formula & symmetry & case & theory & result \\
\hline
trigonal Al$_{3}$YLa$_{2}$O$_{9}$ & P$\bar{3}$m1 & +1.6% uniaxial strain along [11-20] & SevenNet-l3i5 (machine-learned potential) & strain-induced change in total energy 2.566 meV per atom; σ$_{uniaxial}$ (tensile > 0) 4.714 GPa \\
TiFe3O6 & R3 & -1% biaxial strain in the (0001) plane & DFT-PBE & a 5.012 Å; c-axis length 14.16 Å; theoretical density 5.037 g/cm^3; average distance from each atom to its closest neighbor 1.928 Å; minimum distance from Fe to its nearest neighbors 1.932 Å; longest Fe bond length in the first coordination shell 2.165 Å \\